{"formula": "Zr6P2O", "sg": "C2/m", "xc": "r2SCAN", "avg. Im ε_inter for λ from 800 to 2500 nm": 37}
{"formula": "CuAu6Ga", "sg": "I4/mmm", "xc": "r2SCAN", "avg. Im ε_inter for λ from 800 to 2500 nm": 32}
{"formula": "Pd6AuGa2", "sg": "Fmmm", "xc": "r2SCAN", "avg. Im ε_inter for λ from 800 to 2500 nm": 29}
{"formula": "HfZr3Pd12", "sg": "P4/mmm", "xc": "r2SCAN", "avg. Im ε_inter for λ from 800 to 2500 nm": 12}
{"formula": "Sr2Zn4Ge3Bi", "sg": "P-4m2", "xc": "r2SCAN", "avg. Im ε_inter for λ from 800 to 2500 nm": 12}
{"formula": "HfNbB3", "sg": "Cmcm", "xc": "r2SCAN", "avg. Im ε_inter for λ from 800 to 2500 nm": 34}
{"formula": "NbMoPt14", "sg": "P4/mmm", "xc": "r2SCAN", "avg. Im ε_inter for λ from 800 to 2500 nm": 82}
{"formula": "HfCoPt2", "sg": "I4/mmm", "xc": "r2SCAN", "avg. Im ε_inter for λ from 800 to 2500 nm": 16}